Calculated properties

Crystal	Case	Method	Remark	Result
(010)-oriented NiSi (Pnma axes, b shortest) with 3.5 fluorine atoms per square nanometer adsorbed on its previously bare surface	removal of one surface atom as NiF2(g), in-plane supercell area: 1.13 nm2	r2SCAN+rVV10	not checked against measurements; an upper bound; the starting surface has a lower form	removal energy (at the easiest site found, with any ligands taken from the surface) 6.83 eV
reaction Sc(CH3NC(CH3)NCH2)(Me-amd)* → Sc(Me-amd)* + CH3NC(CH3)NCH2* on Sc/Si-terminated ScSi(010) (axes c < a < b)	Me-amd: N,N'-dimethylacetamidinate	r2SCAN+rVV10//rev-vdW-DF2	this method puts whole depositions too far uphill; the program warned about an electronic state	reaction energy (each species adsorbed separately) 1.64 eV